First-principles data

SnPb3C2Ge2 (P3m1); r2SCAN+SOC (remark: doubtful: it includes the strain energy of another functional's geometry); formation enthalpy 0.9 eV atom⁻¹
Ti2CN (P3m1, trigonal); DFT (PBE); formation enthalpy -1.4 eV atom⁻¹